First-principles data

According to DFT (r2SCAN), Mg impurity at the hcp Ru (11-22)[1-100] symmetric tilt GB (with 1.06 solute atoms per square nanometre) (remark: this method missed its lab check) has a ΔE_seg of the lowest-energy segregation site vs. the most stable bulk Ru site (negative = favourable) of -0.48 eV.